Calculated properties

Crystal  System  Method  Remark  Result
HF/Ru(0001)  -  detailed balance with unit sticking on r2SCAN+rVV10//rev-vdW-DF2  the same calculation in rev-vdW-DF2 missed its lab check on binding energies  log10(kd/s⁻¹) for desorption at 200 °C 10.7; log10(kd/s⁻¹) for desorption at 300 °C 11.2; log10(kd/s⁻¹) for desorption at 400 °C 11.5
Si-terminated (112) slab of tetragonal WSi₂ with Ti substituted at one Si site 0.5 Å below the surface  off-site relaxation of Ti  BEEF-vdW on rescaled rev-vdW-DF2 geometries  the same calculation in rev-vdW-DF2 missed its lab check on pure metals  Ti-for-Si substitution energy vs. solid titanium and silicon 0.02 eV; solute segregation energy (zero at the corresponding site 4.4 Å deep, negative where this site is more stable) -0.61 eV
Ag in place of one W atom 1.5 Å below the W(100) surface  -  rev-vdW-DF2  -  Ag z-coordinate relative to the top atoms of the clean slab (positive towards vacuum) -1.04 angstrom; Δr(Ag) relative to the lattice site 0.44 angstrom; minimum Ag–W interatomic distance 2.89 angstrom; Bader charge on Ag -0.47 e; largest host-lattice atomic displacement u_max 0.68 angstrom
gas-phase silylation Co(tmeda)Cl2 + SiH4 → Co(tmeda)(SiH3)Cl + HCl  tmeda: tetramethylethylenediamine  PBE0-D3(BJ)//ωB97X-D3(BJ)  not checked against measurements; the saddle lies below the separated products  H(TS) − H(separated reactants) at 298 K on the quartet path 134.4 kJ mol⁻¹
gaseous Ta(OtBu)5  -  PBE0-D3(BJ)  -  permanent dipole moment 1.06 D; E(HOMO) -7.10 eV; calculated frontier orbital energy gap 6.84 eV; ZPE 1650.9 kJ mol⁻¹; molar entropy under standard conditions of pressure, 298 K 893 J/(mol K); harmonic wavenumber of the most intense infrared absorption 1023 cm⁻¹
substitutional N on the O site in amorphous In-Zn-O (In:Zn = 5:1)  in place of an O atom that had three In nearest neighbors at 2.06, 2.13 and 2.24 Å  DD-PBE0  a learned potential made the glass; not checked against measurements, and a related check on crystals missed; one site in one model  energy of the oxygen vacancy filling reaction with half a molecule of N₂ (defect charge 0 unfilled and -1 filled, Fermi level at the conduction band minimum, negative if favoured) 1.17 eV
CH₂CC* → CHCC* + H* on the Al-terminated θ-CuAl₂(001) surface  -  rev-vdW-DF2  this method missed its lab check; the surface itself rearranges  energy barrier for the surface reaction from the adsorbed initial state 1.55 eV
reaction HfCl₃(NH₃)(g) + e⁻ → HfCl₂(NH₃)(g) + Cl⁻(g)  -  PBE0-D3(BJ)//ωB97X-D3(BJ)  not checked against measurements  minimum energy thermochemically required for the reaction at 0 K 1.85 eV